Simulation summary

WMoO4 (Cmmm); the RPA on the spins' coupling (on r2SCAN+U's orbitals); RPA energy gain of ferromagnetic over antiparallel alignment 6 meV per magnetic atom
MnAl₂Te₄ (manganese aluminum telluride) (I4̄2m, #121); the RPA on the spins' coupling (on r2SCAN+U's orbitals) (remark: too small to rank the orders); RPA energy gain of ferromagnetic over antiparallel alignment -2 meV per magnetic atom